We ran HSE06 on a Si dangling bond (backed by two C and one N) with added F near the interface of nitrided SiO2 on 4H-SiC(11-20) (0.7 Å into the 4H-SiC from interface 2) (remark: one site in one model; the site was built around H, so may be tight; a lower structure may be missing; not checked against measurements) and found that its passivation energy (negative if exothermic) relative to molecular F2, for EF at the 4H-SiC mid-gap is -5.69 eV and its passivation energy ΔE_pass with HF as precursor and 1/2 H2 as by-product (negative = exothermic), EF at midgap of 4H-SiC is -2.79 eV.
We ran HISS on V_O with added F near the a-HfO2/a-SiO2 interface (1.5 Å into the amorphous SiO2 from interface 1) (remark: one site in one model; not checked against measurements) and found that its defect passivation energy, F2 molecule reference, mid-gap Fermi level of amorphous HfO2 (negative = energy released) is -5.03 eV and its reaction energy for passivating the defect with HF and liberating 1/2 H2, Fermi level at the middle of the amorphous HfO2 band gap (exothermic negative) is -1.99 eV.